Simulation summary

formula & space group & case & functional & remark & result \\
\hline
α-Al$_2$O$_3$ & R$\bar{3}$c & C–Hf complex (C$_\text{O}$–Hf$_\text{Al}$), in its lowest form at each charge & HSE06 & the supercell may bias an open shell's anisotropy; not checked against measurements & CTL (+1/0) referenced to the valence band edge, cell volume changed hydrostatically by -1.5% 2.971 eV; CTL (+1/0) referenced to the valence band edge, cell volume changed hydrostatically by +1.5% 2.948 eV; ε(+1/0) − E$_{VBM}$ at -2% biaxial (001) strain 2.832 eV; ε(+1/0) − E$_{VBM}$ at +2% biaxial (001) strain 2.880 eV; CTL (+1/0) from the valence band edge at -1% strain, [100] uniaxial loading, most favourable orientation 2.950 eV; CTL (+1/0) from the valence band edge at +1% strain, [100] uniaxial loading, most favourable orientation 2.953 eV \\
alpha-BeO & - & B–B complex (B$_\text{Be}$–B$_\text{Be}$), in its lowest form at each charge & HSE06 & the pair may not be bound; its two charges lie on unlike sites or axes; not checked against measurements & CTL (+2/0) referenced to the valence band edge, cell volume changed hydrostatically by -1.5% 6.118 eV; CTL (+2/0) referenced to the valence band edge, cell volume changed hydrostatically by +1.5% 5.995 eV; ε(+2/0) − E$_{VBM}$ at -2% biaxial (001) strain 6.191 eV; ε(+2/0) − E$_{VBM}$ at +2% biaxial (001) strain 5.808 eV; CTL (+2/0) from the valence band edge at -1% strain, [100] uniaxial loading, most favourable orientation 6.034 eV; CTL (+2/0) from the valence band edge at +1% strain, [100] uniaxial loading, most favourable orientation 5.935 eV \\
ZrHfO$_4$ & Pc & F–Sc complex (F$_\text{O}$–Sc$_\text{Hf}$), an ordered alloy, in its lowest form at each charge & HSE06 & the supercell may bias an open shell's anisotropy; its two charges lie on unlike sites or axes; not checked against measurements & CTL (-1/-2) referenced to the valence band edge, cell volume changed hydrostatically by -1.5% 5.539 eV; CTL (-1/-2) referenced to the valence band edge, cell volume changed hydrostatically by +1.5% 5.452 eV; ε(-1/-2) − E$_{VBM}$ at +2% biaxial (001) strain 5.486 eV; (-1/-2) charge transition level above the VBM at -1% strain under uniaxial stress along [100] 5.488 eV; (-1/-2) charge transition level above the VBM at +1% strain under uniaxial stress along [100] 5.525 eV \\
4H-SiC & - & Mg–Si complex (Mg$_\text{Si}$–Si$_\text{C}$), in its lowest form at each charge & HSE06 & not checked against measurements & CTL (+3/0) referenced to the valence band edge, cell volume changed hydrostatically by -1.5% 1.191 eV; CTL (+3/0) referenced to the valence band edge, cell volume changed hydrostatically by +1.5% 1.085 eV; ε(+3/0) − E$_{VBM}$ at +2% biaxial (001) strain 0.758 eV; CTL (+3/0) from the valence band edge at -1% strain, [100] uniaxial loading, most favourable orientation 1.161 eV; CTL (+3/0) from the valence band edge at +1% strain, [100] uniaxial loading, most favourable orientation 1.080 eV \\
bixbyite In$_2$O$_3$ & Ia$\bar{3}$ & Zn–Zr complex (Zn$_\text{In}$–Zr$_\text{In}$), in its lowest form at each charge & HSE06 & the pair may not be bound; the supercell may bias an open shell's anisotropy; not checked against measurements & CTL (+2/+1) referenced to the valence band edge, cell volume changed hydrostatically by -1.5% 0.135 eV; CTL (+2/+1) referenced to the valence band edge, cell volume changed hydrostatically by +1.5% 0.197 eV; E$_v$-referenced +2/+1 charge-state transition energy at -2% biaxial strain in the (001) plane, most favourable orientation 0.208 eV; E$_v$-referenced +2/+1 charge-state transition energy at +2% biaxial strain in the (001) plane, most favourable orientation 0.207 eV; CTL (+2/+1) from the valence band edge at -1% strain, [110] uniaxial loading, most favourable orientation 0.166 eV; CTL (+2/+1) from the valence band edge at +1% strain, [110] uniaxial loading, most favourable orientation 0.171 eV \\
monoclinic HfO$_2$ & - & Sc–Sc complex (Sc$_\text{Hf}$–Sc$_\text{Hf}$), in its lowest form at each charge & HSE06 & the pair may not be bound; its two charges lie on unlike sites or axes; not checked against measurements & CTL (0/-2) referenced to the valence band edge, cell volume changed hydrostatically by -1.5% 1.285 eV; CTL (0/-2) referenced to the valence band edge, cell volume changed hydrostatically by +1.5% 1.247 eV; ε(0/-2) − E$_{VBM}$ at -2% biaxial (001) strain 1.350 eV; ε(0/-2) − E$_{VBM}$ at +2% biaxial (001) strain 1.231 eV; (0/-2) charge transition level above the VBM at -1% strain under uniaxial stress along [100] 1.292 eV; (0/-2) charge transition level above the VBM at +1% strain under uniaxial stress along [100] 1.233 eV \\
wurtzite AlN & P6$_3$mc & Hf–Zr complex (Hf$_\text{Al}$–Zr$_\text{Al}$), in its lowest form at each charge & HSE06 & its two charges lie on unlike sites or axes; not checked against measurements & CTL (+1/0) referenced to the valence band edge, cell volume changed hydrostatically by -1.5% 4.162 eV; CTL (+1/0) referenced to the valence band edge, cell volume changed hydrostatically by +1.5% 4.169 eV; ε(+1/0) − E$_{VBM}$ at -2% biaxial (001) strain 4.613 eV; ε(+1/0) − E$_{VBM}$ at +2% biaxial (001) strain 3.796 eV; CTL (+1/0) from the valence band edge at -1% strain, [100] uniaxial loading, most favourable orientation 4.269 eV; CTL (+1/0) from the valence band edge at +1% strain, [100] uniaxial loading, most favourable orientation 4.107 eV \\
diamond cubic Si & Fd-3m & Te on Si's site next to a vacancy of Si, in its lowest form at each charge & HSE06 & the spin is unsure & CTL (0/-1) referenced to the valence band edge, cell volume changed hydrostatically by -1.5% 0.899 eV; CTL (0/-1) referenced to the valence band edge, cell volume changed hydrostatically by +1.5% 0.986 eV; E$_v$-referenced 0/-1 charge-state transition energy at -2% biaxial strain in the (001) plane, most favourable orientation 0.698 eV; E$_v$-referenced 0/-1 charge-state transition energy at +2% biaxial strain in the (001) plane, most favourable orientation 0.787 eV; CTL (0/-1) from the valence band edge at -1% strain, [110] uniaxial loading, most favourable orientation 0.802 eV; CTL (0/-1) from the valence band edge at +1% strain, [110] uniaxial loading, most favourable orientation 0.906 eV \\
β-Ga$_2$O$_3$ & C2/m & Li–Zr complex (Li$_\text{Ga}$–Zr$_\text{Ga}$), in its lowest form at each charge & HSE06 & the supercell may bias an open shell's anisotropy; its two charges lie on unlike sites or axes; not checked against measurements & CTL (0/-1) referenced to the valence band edge, cell volume changed hydrostatically by -1.5% 1.230 eV; CTL (0/-1) referenced to the valence band edge, cell volume changed hydrostatically by +1.5% 1.150 eV; ε(0/-1) − E$_{VBM}$ at -2% biaxial (001) strain 1.117 eV; ε(0/-1) − E$_{VBM}$ at +2% biaxial (001) strain 1.167 eV; (0/-1) charge transition level above the VBM at -1% strain under uniaxial stress along [100] 1.168 eV; (0/-1) charge transition level above the VBM at +1% strain under uniaxial stress along [100] 1.208 eV \\
quartz (SiO$_2$) & P3$_2$21 & N–S complex (N$_\text{O}$–S$_\text{O}$), in its lowest form at each charge & HSE06 & the supercell may bias an open shell's anisotropy; its two charges lie on unlike sites or axes; not checked against measurements & CTL (+1/0) referenced to the valence band edge, cell volume changed hydrostatically by -1.5% 3.050 eV; CTL (+1/0) referenced to the valence band edge, cell volume changed hydrostatically by +1.5% 2.849 eV; ε(+1/0) − E$_{VBM}$ at -2% biaxial (001) strain 3.296 eV; ε(+1/0) − E$_{VBM}$ at +2% biaxial (001) strain 2.546 eV; CTL (+1/0) from the valence band edge at -1% strain, [100] uniaxial loading, most favourable orientation 3.061 eV; CTL (+1/0) from the valence band edge at +1% strain, [100] uniaxial loading, most favourable orientation 2.883 eV \\